Calculated properties

When Fe4Co8In3Ga (Pm-3m) is calculated with GGA-PBEsol, the total magnetic moment per atom is 1.27 μ_B/atom. When the (010) facet of MnCoB2 (Pmc2_1, No. 26) (slab thickness = 4.0 Å) is calculated with GGA-PBEsol, the total magnetic moment per atom is 0.98 μ_B/atom. We ran r²SCAN on the (110) facet of Rh3NiGa2 (P4/mmm, No. 123) (slab thickness = 4.2 Å) and found that its total magnetic moment per atom is 0.36 μ_B/atom. When Ni6AgBi (P4/mmm) is calculated with r2SCAN+rVV10 (remark: doubtful), the total magnetic moment per atom is 0.28 μ_B/atom.